First-principles data

Calculations on the 19 non-hydroxyl O atoms (those within 4 Å of the defect) at an O vacancy holding two H (charge +2; as one H on metal and a hydroxyl; the missing O was bonded to 3 In and 1 Zn; nearest metals In at 2.0 Å, In at 2.3 Å, In at 2.4 Å, Zn at 2.4 Å and Zn at 3.0 Å) in amorphous InGaZnO4 with DFT-r2SCAN (remark: not checked against measurements; a learned potential made the glass; without the cell's charged background, about 0.2 eV higher per unit of positive charge) yield an average initial-state O 1s core-level binding energy shift relative to the same atoms in the defect-free structure of 0.26 eV.
With PBE0-D3(BJ) on r2SCAN+rVV10 geometries, we obtain for the reaction Si-O + H2S → Si-SH + H-O of one molecule with one Si-O bond in amorphous SiO2 (at one 1.64 Å bond picked for a low product, with the attacked Si bonded to 4 O, and the leaving O to 2 Si at an angle of 128° to the bond) (remark: barely checked against measurements; a learned potential made the glass; probably about 0.2 eV too low, to judge by coupled cluster on molecules) an energy of the activated complex relative to the free gas and the bare glass of 1.04 eV and an activation barrier ΔE‡ referenced to the molecule's most stable precursor state at the bond of 1.45 eV.